harmonic transition-state theory on r²SCAN+rVV10//rev-vdW-DF2 predicts that scission of surface-bound Al(CH3)2 into surface-bound Al(CH3) and CH3 on Rh(100) (remark: the same calculation in rev-vdW-DF2 missed its lab check on barriers; the saddle is mainly another motion than the bond's breaking) has a log10 of the rate constant of the forward reaction in s⁻¹ at 200 °C of 11.1, a log10 of the rate constant of the forward reaction in s⁻¹ at 300 °C of 11.3, a log10 of the rate constant of the forward reaction in s⁻¹ at 400 °C of 11.3 and a log10 of the reverse reaction rate per site in s⁻¹ at unit coverages and 300 °C of 4.9. harmonic transition-state theory on r²SCAN+rVV10//rev-vdW-DF2 gives N2O(ad) → NO(ad) + N(ad) on Cp/Ir(111) (Cp precoverage 1.9 × 10¹⁴ cm⁻²) (periodic surface cell of 1.61 square nanometres) (remark: the same calculation in rev-vdW-DF2 missed its lab check on clean surfaces' barriers; the layer rearranges into a lower form than its reference; the layer has a lower arrangement that the search missed; the barrier may be too high, as the path starts above the reactants' lowest state; counts from the reactant's rearranged layer; the top may be too high, as its layer is in a higher form than the reactant's) a log10 of the rate constant of the forward reaction in s⁻¹ at 200 °C of 4.7, a log10 of the rate constant of the forward reaction in s⁻¹ at 300 °C of 6.2 and a log10 of the rate constant of the forward reaction in s⁻¹ at 400 °C of 7.3.